Calculated properties

r2SCAN meta-GGA gives a Ga atom (neighbours O at 1.88, 1.88, 1.97 and 2.02 Å; H at 1.79 Å; nearest metal Zn at 2.94 Å; 1.53 Å from the defect) at an O vacancy holding one H (charge +1; as H on metal; the missing O was bonded to 2 In and 1 Ga; nearest metals Ga at 1.5 Å, In at 2.2 Å, In at 2.7 Å, Ga at 3.5 Å and Ga at 3.6 Å) in amorphous InGaZnO₄ generated with a cooling rate of 270 K/ps (remark: such values missed their lab check; a learned potential made the glass) a ⁷¹Ga quadrupolar coupling constant C_Q of 14.7 MHz and an electric field gradient asymmetry parameter of 0.85.
DFT (PBEsol) predicts that the migration of a lattice Pd atom into a neighboring V_Pd site in Al3 Pd2 (P3̄m1) (migration path of 4.22 Å, initial-to-final site vector (1, 1, 0) in crystal coordinates) (remark: not checked against measurements; the jump passes through an intermediate minimum) has a forward hop barrier of 2.30 eV.
HSE06-D3(BJ)//r2SCAN+rVV10 predicts that the reaction [C4H9S]* + MoO2Cl2 → Cl* + [C4H9S]MoO2Cl at a full inhibitor layer of butanethiol (bound by BuSH + OH* → C4H9S* + H2O; 3.1 per nm²) on a-Ta₂O₅ with a surface OH coverage of 4.7 per nm² (A = 1.27 nm² per cell) (remark: not checked against measurements; one patch of a glass that a learned potential made; the slab has a lower form) has a reaction energy from the separated reactants to the adsorbed products of -1.35 eV and a reaction energy to the fully separated products, referenced to the separated reactants of 0.09 eV.
HSE06 ΔSCF on r2SCAN+rVV10 geometries gives a surface Al atom (bonded to 4 O, and to Cl of the adsorbate; 1.0 Å below the adsorbate-free surface's top heavy atom) beside intact adsorbed HfCl4 on bare amorphous Al2O3 (coverage 0.90 per nm²) (remark: its lab check passed, but had no case like this; one small patch, and a learned potential made the glass; at best metastable, as a reacted form is lower) a XPS chemical shift of Al 2p3/2 from the substrate component of 0.58 eV.